Relaxed structures from a DFT study of Mo5Si3 (I4/mcm); W5Si3-type structure, in tension along [100]

They can include metastable forms, forms that only their symmetry keeps from distorting, and reference structures, such as a clean host or a free molecule. Many lattices were held, and may come from another functional.

The crystal (Mo5Si3), relaxed in r2SCAN with its tensile strain held at 1% and its other strains free:
{"group": "Ibam", "cell": {"a": 9.611, "b": 9.738, "c": 4.882}, "sites": [["Mo", "4b", 0, 0.5, 0.25], ["Mo", "8j", 0.0768, 0.224, 0.5], ["Mo", "8j", 0.2242, 0.0773, 0], ["Si", "4a", 0, 0, 0.25], ["Si", "8j", 0.1672, 0.3329, 0]]}

The crystal (Mo5Si3), relaxed in r2SCAN with its tensile strain held at 2.5% and its other strains free:
{"group": "Ibam", "cell": {"a": 9.569, "b": 9.882, "c": 4.864}, "sites": [["Mo", "4b", 0, 0.5, 0.25], ["Mo", "8j", 0.0768, 0.224, 0.5], ["Mo", "8j", 0.2245, 0.078, 0], ["Si", "4a", 0, 0, 0.25], ["Si", "8j", 0.1673, 0.3331, 0]]}

The crystal (Mo5Si3), relaxed in r2SCAN with its tensile strain held at 5% and its other strains free:
{"group": "Ibam", "cell": {"a": 9.502, "b": 10.123, "c": 4.833}, "sites": [["Mo", "4b", 0, 0.5, 0.25], ["Mo", "8j", 0.077, 0.2245, 0], ["Mo", "8j", 0.2248, 0.0793, 0.5], ["Si", "4a", 0, 0, 0.25], ["Si", "8j", 0.1671, 0.3336, 0.5]]}

The crystal (Mo5Si3), relaxed in r2SCAN with its tensile strain held at 7.5% and its other strains free:
{"group": "Ibam", "cell": {"a": 9.433, "b": 10.365, "c": 4.804}, "sites": [["Mo", "4b", 0, 0.5, 0.25], ["Mo", "8j", 0.0773, 0.2256, 0.5], ["Mo", "8j", 0.225, 0.0809, 0], ["Si", "4a", 0, 0, 0.25], ["Si", "8j", 0.167, 0.3346, 0]]}

The crystal (Mo5Si3), relaxed in r2SCAN with its tensile strain held at 10% and its other strains free:
{"group": "Ibam", "cell": {"a": 9.363, "b": 10.606, "c": 4.779}, "sites": [["Mo", "4b", 0, 0.5, 0.25], ["Mo", "8j", 0.0774, 0.2272, 0.5], ["Mo", "8j", 0.2249, 0.0827, 0], ["Si", "4a", 0, 0, 0.25], ["Si", "8j", 0.167, 0.3359, 0]]}

The crystal (Mo5Si3), relaxed in r2SCAN with its tensile strain held at 12.5% and its other strains free:
{"group": "Ibam", "cell": {"a": 9.291, "b": 10.847, "c": 4.756}, "sites": [["Mo", "4b", 0, 0.5, 0.25], ["Mo", "8j", 0.0775, 0.2297, 0], ["Mo", "8j", 0.2244, 0.0852, 0.5], ["Si", "4a", 0, 0, 0.25], ["Si", "8j", 0.1672, 0.3379, 0.5]]}

The crystal (Mo5Si3), relaxed in r2SCAN with its tensile strain held at 15% and its other strains free:
{"group": "Ibam", "cell": {"a": 9.225, "b": 11.088, "c": 4.736}, "sites": [["Mo", "4b", 0, 0.5, 0.25], ["Mo", "8j", 0.0777, 0.2327, 0], ["Mo", "8j", 0.224, 0.0877, 0.5], ["Si", "4a", 0, 0, 0.25], ["Si", "8j", 0.168, 0.34, 0.5]]}

The crystal (Mo5Si3), relaxed in r2SCAN with its tensile strain held at 20% and its other strains free:
{"group": "Ibam", "cell": {"a": 9.095, "b": 11.57, "c": 4.7}, "sites": [["Mo", "4b", 0, 0.5, 0.25], ["Mo", "8j", 0.0798, 0.2389, 0], ["Mo", "8j", 0.2239, 0.0909, 0.5], ["Si", "4a", 0, 0, 0.25], ["Si", "8j", 0.1685, 0.3448, 0.5]]}

The crystal (Mo5Si3), relaxed in r2SCAN with its tensile strain held at 22.5% and its other strains free:
{"group": "Ibam", "cell": {"a": 9.024, "b": 11.811, "c": 4.686}, "sites": [["Mo", "4b", 0, 0.5, 0.25], ["Mo", "8j", 0.0817, 0.242, 0.5], ["Mo", "8j", 0.2239, 0.0919, 0], ["Si", "4a", 0, 0, 0.25], ["Si", "8j", 0.1682, 0.3472, 0]]}

The crystal (Mo5Si3), relaxed in r2SCAN with its tensile strain held at 17.5% and its other strains free:
{"group": "Ibam", "cell": {"a": 9.162, "b": 11.329, "c": 4.716}, "sites": [["Mo", "4b", 0, 0.5, 0.25], ["Mo", "8j", 0.0785, 0.2358, 0.5], ["Mo", "8j", 0.2239, 0.0895, 0], ["Si", "4a", 0, 0, 0.25], ["Si", "8j", 0.1684, 0.3423, 0]]}

The crystal (Mo5Si3), relaxed in PBEsol with its tensile strain held at 1% and its other strains free:
{"group": "Ibam", "cell": {"a": 9.579, "b": 9.704, "c": 4.86}, "sites": [["Mo", "4b", 0, 0.5, 0.25], ["Mo", "8j", 0.0765, 0.2244, 0.5], ["Mo", "8j", 0.2246, 0.0771, 0], ["Si", "4a", 0, 0, 0.25], ["Si", "8j", 0.1676, 0.3326, 0]]}

The crystal (Mo5Si3), relaxed in PBEsol with its tensile strain held at 2.5% and its other strains free:
{"group": "Ibam", "cell": {"a": 9.538, "b": 9.848, "c": 4.841}, "sites": [["Mo", "4b", 0, 0.5, 0.25], ["Mo", "8j", 0.0764, 0.2245, 0.5], ["Mo", "8j", 0.2249, 0.0778, 0], ["Si", "4a", 0, 0, 0.25], ["Si", "8j", 0.1677, 0.3328, 0]]}

The crystal (Mo5Si3), relaxed in PBEsol with its tensile strain held at 5% and its other strains free:
{"group": "Ibam", "cell": {"a": 9.474, "b": 10.089, "c": 4.808}, "sites": [["Mo", "4b", 0, 0.5, 0.25], ["Mo", "8j", 0.0767, 0.2249, 0.5], ["Mo", "8j", 0.2254, 0.0793, 0], ["Si", "4a", 0, 0, 0.25], ["Si", "8j", 0.1675, 0.3335, 0]]}

The crystal (Mo5Si3), relaxed in PBEsol with its tensile strain held at 7.5% and its other strains free:
{"group": "Ibam", "cell": {"a": 9.404, "b": 10.329, "c": 4.781}, "sites": [["Mo", "4b", 0, 0.5, 0.25], ["Mo", "8j", 0.0768, 0.2258, 0.5], ["Mo", "8j", 0.2255, 0.0807, 0], ["Si", "4a", 0, 0, 0.25], ["Si", "8j", 0.1674, 0.3342, 0]]}

The crystal (Mo5Si3), relaxed in PBEsol with its tensile strain held at 10% and its other strains free:
{"group": "Ibam", "cell": {"a": 9.335, "b": 10.569, "c": 4.754}, "sites": [["Mo", "4b", 0, 0.5, 0.25], ["Mo", "8j", 0.077, 0.2272, 0.5], ["Mo", "8j", 0.2254, 0.0825, 0], ["Si", "4a", 0, 0, 0.25], ["Si", "8j", 0.1673, 0.3355, 0]]}

The crystal (Mo5Si3), relaxed in PBEsol with its tensile strain held at 12.5% and its other strains free:
{"group": "Ibam", "cell": {"a": 9.265, "b": 10.809, "c": 4.73}, "sites": [["Mo", "4b", 0, 0.5, 0.25], ["Mo", "8j", 0.0772, 0.2293, 0], ["Mo", "8j", 0.2249, 0.0848, 0.5], ["Si", "4a", 0, 0, 0.25], ["Si", "8j", 0.1673, 0.3373, 0.5]]}

The crystal (Mo5Si3), relaxed in PBEsol with its tensile strain held at 15% and its other strains free:
{"group": "Ibam", "cell": {"a": 9.191, "b": 11.049, "c": 4.71}, "sites": [["Mo", "4b", 0, 0.5, 0.25], ["Mo", "8j", 0.0773, 0.2319, 0.5], ["Mo", "8j", 0.2242, 0.0875, 0], ["Si", "4a", 0, 0, 0.25], ["Si", "8j", 0.1677, 0.3394, 0]]}

The crystal (Mo5Si3), relaxed in PBEsol with its tensile strain held at 20% and its other strains free:
{"group": "Ibam", "cell": {"a": 9.059, "b": 11.53, "c": 4.672}, "sites": [["Mo", "4b", 0, 0.5, 0.25], ["Mo", "8j", 0.0798, 0.2372, 0], ["Mo", "8j", 0.2239, 0.0916, 0.5], ["Si", "4a", 0, 0, 0.25], ["Si", "8j", 0.1676, 0.3437, 0.5]]}

The crystal (Mo5Si3), relaxed in PBEsol with its tensile strain held at 22.5% and its other strains free:
{"group": "Ibam", "cell": {"a": 8.983, "b": 11.77, "c": 4.658}, "sites": [["Mo", "4b", 0, 0.5, 0.25], ["Mo", "8j", 0.0818, 0.2401, 0.5], ["Mo", "8j", 0.2236, 0.0933, 0], ["Si", "4a", 0, 0, 0.25], ["Si", "8j", 0.167, 0.3462, 0]]}

The crystal (Mo5Si3), relaxed in PBEsol with its tensile strain held at 17.5% and its other strains free:
{"group": "Ibam", "cell": {"a": 9.13, "b": 11.29, "c": 4.688}, "sites": [["Mo", "4b", 0, 0.5, 0.25], ["Mo", "8j", 0.0783, 0.2344, 0], ["Mo", "8j", 0.2241, 0.0896, 0.5], ["Si", "4a", 0, 0, 0.25], ["Si", "8j", 0.1678, 0.3415, 0.5]]}

The crystal (Mo5Si3), relaxed in RPBE with its tensile strain held at 1% and its other strains free:
{"group": "Ibam", "cell": {"a": 9.692, "b": 9.819, "c": 4.929}, "sites": [["Mo", "4b", 0, 0.5, 0.25], ["Mo", "8j", 0.0767, 0.2242, 0.5], ["Mo", "8j", 0.2244, 0.0772, 0], ["Si", "4a", 0, 0, 0.25], ["Si", "8j", 0.1673, 0.3329, 0]]}

The crystal (Mo5Si3), relaxed in RPBE with its tensile strain held at 2.5% and its other strains free:
{"group": "Ibam", "cell": {"a": 9.65, "b": 9.965, "c": 4.91}, "sites": [["Mo", "4b", 0, 0.5, 0.25], ["Mo", "8j", 0.0766, 0.2243, 0.5], ["Mo", "8j", 0.2246, 0.078, 0], ["Si", "4a", 0, 0, 0.25], ["Si", "8j", 0.1674, 0.3331, 0]]}

The crystal (Mo5Si3), relaxed in RPBE with its tensile strain held at 5% and its other strains free:
{"group": "Ibam", "cell": {"a": 9.584, "b": 10.208, "c": 4.879}, "sites": [["Mo", "4b", 0, 0.5, 0.25], ["Mo", "8j", 0.0769, 0.2249, 0], ["Mo", "8j", 0.225, 0.0794, 0.5], ["Si", "4a", 0, 0, 0.25], ["Si", "8j", 0.1673, 0.3337, 0.5]]}

The crystal (Mo5Si3), relaxed in RPBE with its tensile strain held at 7.5% and its other strains free:
{"group": "Ibam", "cell": {"a": 9.515, "b": 10.451, "c": 4.849}, "sites": [["Mo", "4b", 0, 0.5, 0.25], ["Mo", "8j", 0.0771, 0.226, 0], ["Mo", "8j", 0.2251, 0.0809, 0.5], ["Si", "4a", 0, 0, 0.25], ["Si", "8j", 0.1671, 0.3346, 0.5]]}

The crystal (Mo5Si3), relaxed in RPBE with its tensile strain held at 10% and its other strains free:
{"group": "Ibam", "cell": {"a": 9.447, "b": 10.694, "c": 4.822}, "sites": [["Mo", "4b", 0, 0.5, 0.25], ["Mo", "8j", 0.0774, 0.2277, 0], ["Mo", "8j", 0.2249, 0.0828, 0.5], ["Si", "4a", 0, 0, 0.25], ["Si", "8j", 0.1671, 0.3359, 0.5]]}

The crystal (Mo5Si3), relaxed in RPBE with its tensile strain held at 12.5% and its other strains free:
{"group": "Ibam", "cell": {"a": 9.374, "b": 10.937, "c": 4.798}, "sites": [["Mo", "4b", 0, 0.5, 0.25], ["Mo", "8j", 0.0775, 0.23, 0], ["Mo", "8j", 0.2244, 0.0852, 0.5], ["Si", "4a", 0, 0, 0.25], ["Si", "8j", 0.1673, 0.3377, 0.5]]}

The crystal (Mo5Si3), relaxed in RPBE with its tensile strain held at 15% and its other strains free:
{"group": "Ibam", "cell": {"a": 9.308, "b": 11.18, "c": 4.777}, "sites": [["Mo", "4b", 0, 0.5, 0.25], ["Mo", "8j", 0.0778, 0.2327, 0], ["Mo", "8j", 0.2241, 0.0877, 0.5], ["Si", "4a", 0, 0, 0.25], ["Si", "8j", 0.1678, 0.3398, 0.5]]}

The crystal (Mo5Si3), relaxed in RPBE with its tensile strain held at 20% and its other strains free:
{"group": "Ibam", "cell": {"a": 9.175, "b": 11.666, "c": 4.74}, "sites": [["Mo", "4b", 0, 0.5, 0.25], ["Mo", "8j", 0.0801, 0.2387, 0], ["Mo", "8j", 0.2237, 0.0913, 0.5], ["Si", "4a", 0, 0, 0.25], ["Si", "8j", 0.168, 0.3444, 0.5]]}

The crystal (Mo5Si3), relaxed in RPBE with its tensile strain held at 22.5% and its other strains free:
{"group": "Ibam", "cell": {"a": 9.101, "b": 11.909, "c": 4.726}, "sites": [["Mo", "4a", 0, 0, 0.25], ["Mo", "8j", 0.0821, 0.2583, 0.5], ["Mo", "8j", 0.2236, 0.4074, 0], ["Si", "4b", 0, 0.5, 0.25], ["Si", "8j", 0.1675, 0.1531, 0]]}

The crystal (Mo5Si3), relaxed in RPBE with its tensile strain held at 17.5% and its other strains free:
{"group": "Ibam", "cell": {"a": 9.243, "b": 11.423, "c": 4.756}, "sites": [["Mo", "4b", 0, 0.5, 0.25], ["Mo", "8j", 0.0787, 0.2356, 0], ["Mo", "8j", 0.2239, 0.0897, 0.5], ["Si", "4a", 0, 0, 0.25], ["Si", "8j", 0.168, 0.342, 0.5]]}
